DFT results

* AuPt2Ni2Sc [Imm2, #44]: DFT-PBEsol electronic density of states near the Fermi level (within about 0.2 eV) 0.822 states/eV per atom
* Zn4MgSSe4 [I-4m2, #119], on the lattice of CdZn4SSe4: PET-OMat-S (machine-learned potential) bulk modulus K 50 GPa
* FePt3Ni2 [Cmmm]: AM05 total magnetic moment per atom 0.94 μB per atom
* ScLaO3 [P3m1, #156]: SevenNet-0 (machine-learned potential) second-order elastic constant C11 148.1 GPa, second-order elastic constant C12 146.8 GPa, second-order elastic constant C13 52.14 GPa, second-order elastic constant C33 95.99 GPa, second-order elastic constant C44 42.13 GPa
* Nb2Ta5 [I4/mmm, #139]: PET-OMAD-S (machine-learned potential) Hill-averaged shear modulus GH 23.10 GPa, VRH-averaged elastic modulus E 66.26 GPa, second-order elastic constant C11 197.7 GPa, second-order elastic constant C12 151.6 GPa, second-order elastic constant C13 152.3 GPa, second-order elastic constant C33 199.7 GPa
* Cu2ZnMgN [P4/mmm, #123]: MACE-MPA-0 (machine-learned potential) (remark: doubtful: it relaxed to a cell whose proportions differ from the given one's by over 8%) E_form 0.25 eV/atom
* V4SnCGe4 [I-4m2, #119], on the lattice of SnSi4CGe4: DFT-r2SCAN total magnetic moment per atom 0.60 μB per atom
* cubic inverse perovskite Ca3GeO: r2SCAN-L lowest photon energy hν with α ≥ 10 μm⁻¹ 1.029 eV, reflectance at 589 nm 35.86 %, n at 589 nm 3.348, imaginary part of the refractive index at 589 nm 1.406, n at 193 nm 1.200, imaginary part of the refractive index at 193 nm 1.597
* Ni3Hf4 [P6/mmm, #191], on the lattice of Ta4Ni3: DFT-r2SCAN average nearest-neighbor distance ⟨dNN⟩ 2.545 angstrom, average distance from the Hf site to its first coordination shell 2.890 angstrom
* alpha-PbCsBr3: QSGW computed energy band gap 3.35 eV
* In2Mg3O6 [R3m, #160]: r2SCAN+rVV10 average electron effective mass 0.35 m0
* C32H30O8S2 [P-1]: HISS computed minimum direct band gap 1.301 eV